r²SCAN predicts that substitutional Si on the Al site at the [001](110) unstable stacking fault in RuAl (Pm-3m) (remark: this method probably overstates the magnetism) has a magnetic moment of the silicon atom on the lattice site closest to the fault of 0.01 μB and a local magnetic moment on Si in the bulk-like region away from the fault of 0.00 μB.
r²SCAN predicts that Si$_{\mathrm{V}}$ in V$_2$AlC (P6$_3$/mmc) has a magnetic moment on the Si atom of 0.0 μB, a V$_{rel}$ of -0.6 Å3 and a shortest Si-C interatomic distance of 1.97 Å.
r²SCAN predicts that Si migration by the interstitial mechanism in Ti (P63/mmc) has a local magnetic moment on Si in the most stable configuration of 0.0 μB, a ΔV$_{rel}$ (ground state) of 18.3 Å3 and a minimum Si-Ti distance in the ground state of 2.34 Å.
r²SCAN gives diffusion of interstitial silicon in Ti$_2$N (P4$_2$/mnm) a transition-state silicon magnetic moment of 0.0 μB, a transition-state relaxation volume of 13.1 Å3, a shortest Si-Ti interatomic distance at the saddle point of 2.21 Å and a shortest Si-N interatomic distance at the saddle point of 2.60 Å.